DFT results

Nd₂SiO₄Se (space group #57)
functional: r²SCAN
mean Bader effective charge QB of Nd: 2.18 e
mean Bader effective charge QB of Si: 3.30 e
mean Bader effective charge QB of O: -1.60 e
mean Bader effective charge QB of Se: -1.28 e

AgAu₄In (space group #12)
functional: r²SCAN
mean Bader effective charge QB of Ag: 0.20 e
mean Bader effective charge QB of Au: -0.27 e
mean Bader effective charge QB of In: 0.89 e